First-principles data

crystal  space group  system  functional  result
bismuth diselenide  P21/m, monoclinic  spin-paired calculation  r²SCAN+rVV10  E_f -0.3 eV atom⁻¹
Bi2Cu2Se5  P-3m1, trigonal  -  r²SCAN+rVV10  E_f -0.3 eV atom⁻¹
NaSbTe2  R-3m  -  an optimally tuned hybrid (PBE-based, with a spin-orbit correction)  calculated E_g,dir − E_g,fund (OT hybrid functional) 0.18 eV
CuFeF6  R32, rhombohedral  -  r²SCAN+U  mass per unit volume 4.08 g/cm³; E_hull (compound itself excluded from the hull) -1 meV/atom
nickel oxide  P63/mmc, hexagonal  -  r²SCAN+U  E(lowest non-altermagnetic order) − E(lowest altermagnetic order) -50.6 meV per magnetic atom
LiLa4ScTiO10  P21  -  r2SCAN  magnetic moment 0.0 μ_B/atom
CrRhP  P-62m, hexagonal  -  r2SCAN  magnetic moment 0.0 μ_B/atom
Sr2YAlO5  P21/c  -  r2SCAN  calculated band gap 4.0 eV
Ir2WO7  P21, monoclinic  -  r²SCAN+rVV10  volume 11 Å³ per atom
ThFe4Al8  I4/mmm, tetragonal  double counting: fixed, kelvin: 600  PBEsol+DMFT at 600 K with a fixed double counting  DMFT magnetic-ion character of the band-edge states (lesser of the two edge values, 0 if there is no gap or a broad band defines it) 0.00 %
LiCo2Rh  F-43m, cubic  -  r2SCAN  mass per unit volume 8.11 g/cm³; E_hull (compound itself excluded from the hull) 98 meV/atom; cohesive energy of the solid 4.11 eV atom⁻¹; density of states at the Fermi level 0.54 per eV per atom
AlTi3N5  C2/m, monoclinic  -  r2SCAN  magnetic moment 0.0 μ_B/atom
copper metasilicate  Pmma, orthorhombic  start: r²SCAN  spin-polarised G0W0 from r²SCAN  energy of the lowest unoccupied d state above the CBM (G0W0 from r2SCAN) 0.00 eV
TiSn2As4  P3m1  -  r²SCAN+rVV10  E_f -0.3 eV atom⁻¹
ThTcCo  Imma, orthorhombic  double counting: fixed, kelvin: 300  PBEsol+DMFT at 300 K with a fixed double counting, paramagnetic  DMFT-calculated electronic gap of the paramagnet 0.0 eV; DMFT mass enhancement 1.60; Sommerfeld parameter γ per f.u. in dynamical mean-field theory (DMFT) 16.3 mJ/(mol K²); largest long-time local moment (z component, paramagnetic DMFT) 0.40 μB; max. local √⟨m_z²⟩ (DMFT) 1.74 μB
ZnGa2O2  P21/c, monoclinic  -  r²SCAN+rVV10  E_f -1.4 eV atom⁻¹